Crystal  Space group  Method  Energy of mixing from YNbO4 and YTaO4 in the P21 structure [meV/atom]
Y₂TaNbO₈  P1  DFT (PBE)  0.728